{"formula": "GaKSe₂", "sg": "I4/mcm", "case": "using the KGaPo₂ cell parameters", "xc": "r2SCAN meta-GGA", "remark": "without LO-TO splitting", "top zone-centre optical mode [cm-1]": 229}
{"formula": "MoHfS₂Te₂", "sg": "P3m1", "xc": "r2SCAN+rVV10", "remark": "without LO-TO splitting", "top zone-centre optical mode [cm-1]": 380}
{"formula": "Ga₄As₂BiP", "sg": "I4̄", "case": "biaxial ε_∥ = +0.8%, (110) plane", "xc": "DFT (PBEsol)", "remark": "without LO-TO splitting", "top zone-centre optical mode [cm-1]": 321}
{"formula": "full-Heusler InFeCo₂", "xc": "HSE06 hybrid DFT", "remark": "without LO-TO splitting", "top zone-centre optical mode [cm-1]": 227}